Simulation summary

r²SCAN with HSE06 band edges gives a Si-on-N substitution in VSr<sub>2</sub>N<sub>3</sub> (space group C2/c) (site 8f at 0.22 0.34 0.37) a ZPL position for hole capture by a center of charge -1 of 1.72 eV, a Franck–Condon shift for hole capture at charge -1 of 0.38 eV, a mean phonon energy of the q → q + 1 hole-capture transition with q = -1 of 63 meV, a classical hole capture barrier (q = -1) of 1.20 eV, a PL peak position for radiative hole capture by the -1 charge state of 1.35 eV and a full width at half maximum of the emission band at room temperature for hole capture at charge -1 of 0.40 eV.
r2SCAN gives the (001) surface of Na2CuV2O4F6·2H2O (space group P21/c) (ending in H over H and O, from the bulk band edges) a CBM depth below vacuum of 4.51 eV.
DD-RSH-CAM gives antisite Se on the Cd sublattice in Zn<sub>4</sub>CdSe<sub>5</sub> (space group R3m) a (+2/+1) charge transition level above the VBM of 0.40 eV, a (+2/+1) charge transition level below the CBM of 2.05 eV, a (+1/0) charge transition level above the VBM of 0.69 eV, a (+1/0) charge transition level below the CBM of 1.76 eV, a (0/-2) charge transition level above the VBM of 2.03 eV and a (0/-2) charge transition level below the CBM of 0.43 eV.
r²SCAN+rVV10 gives the (001) surface of KCdCl3 (space group Pnma) (ending in Cl over K, from the bulk band edges) a CBM depth below vacuum of 2.88 eV.
r2SCAN predicts that the bismuth iridate pyrochlore(110) surface (top layer BiIrO<sub>3</sub>, then 2 O) has a workfunction of 4.53 eV.
r2SCAN gives the (20-1) surface of InCrO4F (space group C2/m) (ending in O over F) a surface energy σ of 0.33 J/m^2.
r2SCAN predicts that the Ti<sub>3</sub>S<sub>4</sub>(10-10) surface (space group P6<sub>3</sub>/m) (top layer S, then S and TiS and, on the other side, top layer Ti, then S) has an average surface formation energy of 0.91 J/m^2 and a directionally averaged mean tensile surface stress f of 0.3 N/m.
HSE06 predicts that a B-on-Si substitution in HfRu<sub>2</sub>Si (space group Fm-3m) has a (0/-1) charge transition level above the VBM of 0.00 eV and a (0/-1) charge transition level below the CBM of 0.84 eV.
PBE0 gives Hf on Ge's site next to a vacancy of Ge in α-quartz GeO2 (space group P3121) a (0/-1) charge transition level above the VBM of 3.39 eV.
r²SCAN+rVV10 gives InBr<sub>2</sub>Cl (space group C2) a volume per atom of 29.5 Å³/atom.
r²SCAN+U gives the Cr<sub>7</sub>P<sub>6</sub>O<sub>24</sub>(010) surface (space group P-1) (top layer O (out of CrO<sub>3</sub>), then CrO<sub>2</sub> (out of CrO<sub>3</sub>) and P) an unoccupied surface-state position below the conduction band edge of 0.50 eV and a direction-averaged surface stress (tensile positive) of 0.8 N/m.
r2SCAN gives a neutral Mn-site vacancy in MnCuLa<sub>2</sub>Se<sub>5</sub> (space group Cmc2<sub>1</sub>) (Mn-rich) an unrelaxed defect formation energy of 3.11 eV and a ΔM<sub>tot</sub> of -6.4 μB.
r²SCAN with HSE06 band edges predicts that a Zr-on-Sc substitution in discandium trisulfide (space group C2/m) (site 4g at 0 0.33 0) has a (+1/0) charge transition level above the VBM of 1.90 eV and a (+1/0) charge transition level below the CBM of 0.01 eV.
r²SCAN+rVV10 predicts that the SbAsSe<sub>3</sub>(012) surface (space group P2<sub>1</sub>/m) (top layer a half-occupied layer of Se, then As) has a surface energy σ of 0.24 J/m^2.
r2SCAN predicts that the In<sub>21</sub>Pd<sub>10</sub>La<sub>4</sub>(20-1) surface (space group C2/m) (top layer In, then In and La) has a workfunction of 3.74 eV.
r2SCAN predicts that the Al<sub>6</sub>Sr<sub>2</sub>O<sub>11</sub>(010) surface (space group Pnnm) (top layer O, then Al<sub>2</sub>O<sub>2</sub>, from the bulk band edges) has a CBM depth below vacuum of 1.71 eV.
r²SCAN+U gives the (112) surface of LiCaUF8 (space group I-4) (ending in F over F and F, from the bulk band edges) an E<sub>vac</sub> − E<sub>VBM</sub> of 8.32 eV.
r²SCAN with HSE06 band edges predicts that a Cl-on-S substitution in CuErS<sub>2</sub> (space group Pnma) (site 4c at 0.3 0.25 0.26) (remark: further charges may be stable; 4f levels left out) has a (+1/-1) charge transition level above the VBM of 2.59 eV and a (+1/-1) charge transition level below the CBM of 0.06 eV.
r2SCAN gives the Ga<sub>8</sub>YCa<sub>2</sub>(100) surface (space group Immm) (top layer Ga8YCa2, then Ga8YCa2) a surface energy σ of 1.05 J/m^2.
r²SCAN with HSE06 band edges predicts that a Ta-on-Ti substitution in tetragonal barium metatitanate (in the growth that favours it most) (remark: further charges may be stable; By its imaginary polar vibration the perfect crystal would distort at 0 K, and these numbers are for the undistorted form) has a defect formation energy ΔH<sub>D</sub>,q (q = +1, E<sub>F</sub> = E<sub>V</sub>) of -3.09 eV and a defect formation energy ΔH<sub>D</sub>,q (q = 0, E<sub>F</sub> = E<sub>V</sub>) of 0.22 eV.
r²SCAN with HSE06 band edges gives antisite Zn on the Au sublattice in Au<sub>2</sub>ZnF<sub>8</sub> (space group P2<sub>1</sub>/c) (remark: further charges may be stable) a (0/-1) charge transition level above the VBM of 2.29 eV and a (0/-1) charge transition level below the CBM of 1.63 eV.
r²SCAN+rVV10 gives a random alloy of Pb0.875Fe0.125S (space group Fm-3m) an enthalpy of formation of -0.59 eV per atom.
r2SCAN predicts that Nb on Ti's site next to a vacancy of Ti in rutile TiO2 (space group P42/mnm) (remark: sensitive to the host's soft mode; the host may rearrange around Nb_Ti–v_Ti(0)) has a metastable (0/-1) charge transition level above the VBM of 0.49 eV.
HSE06 predicts that a N-on-Se substitution in CuLa<sub>3</sub>SiSe<sub>7</sub> (space group P6<sub>3</sub>) (site 6c at 0.11 0.58 0.73) (remark: further charges may be stable) has a (+1/-1) charge transition level above the VBM of 0.37 eV and a (+1/-1) charge transition level below the CBM of 1.91 eV.
r²SCAN with HSE06 band edges predicts that interstitial H in antiperovskite Ca3SnO (space group Pm-3m) has a number of unpaired electrons in the +1 charge state of 0.00, a number of unpaired electrons in the 0 charge state of 1 and a number of unpaired electrons in the -1 charge state of 0.00.
HSE06 gives a random alloy of Ba<sub>0.743</sub>Ca<sub>0.257</sub>F<sub>2</sub> (space group Fm-3m) a calculated E<sub>gap</sub> of 8.39 eV.
r²SCAN with HSE06 band edges predicts that a S-site vacancy in Ag<sub>2</sub>LiPS<sub>4</sub> (space group I-42m) has a (+2/+1) charge transition level above the VBM of 0.29 eV, a (+2/+1) charge transition level below the CBM of 2.48 eV, a (+1/0) charge transition level above the VBM of 0.57 eV and a (+1/0) charge transition level below the CBM of 2.19 eV.
r²SCAN+rVV10 gives the Ca<sub>8</sub>SrSb<sub>6</sub>(10-10) surface (space group R-3) (top layer Ca8SrSb6, then Ca8SrSb6, from the bulk band edges) an E<sub>vac</sub> − E<sub>VBM</sub> of 3.93 eV.
r²SCAN+rVV10 with HSE06 band edges gives interstitial H in Al2Te5 (space group C2/m) a (+1/-1) charge transition level above the VBM of 0.48 eV and a (+1/-1) charge transition level below the CBM of 0.95 eV.
r2SCAN gives the AlPt<sub>2</sub>Ti<sub>2</sub>Sb(001) surface (space group I-42d) (top layer a half-occupied layer of Pt, then Ti<sub>2</sub>AlSb) a perpendicular relaxation of the outermost platinum atoms away from the slab's central plane of -0.33 Å.
r²SCAN+rVV10 with HSE06 band edges gives a Sb-site vacancy in KSb (space group P2<sub>1</sub>/c) (site 4e at 0.32 0.6 0.29, in the growth that favours it most) (remark: further charges may be stable) an E<sub>form</sub> (E<sub>F</sub> at midgap) of 0.69 eV.
r²SCAN with HSE06 band edges predicts that the Hf self-interstitial in Hf<sub>3</sub>Y<sub>4</sub>O<sub>12</sub> (space group P-1) (remark: further charges may be stable) has a ZPL position for hole capture by a center of charge +2 of 4.30 eV, a Franck–Condon shift for hole capture at charge +2 of 0.83 eV, a mean phonon energy of the q → q + 1 hole-capture transition with q = +2 of 59 meV, a Huang–Rhys factor S (lower bound, hole capture, q = +2) of 14.2, a classical hole capture barrier (q = +2) of 3.61 eV and a PL peak position for radiative hole capture by the +2 charge state of 3.47 eV.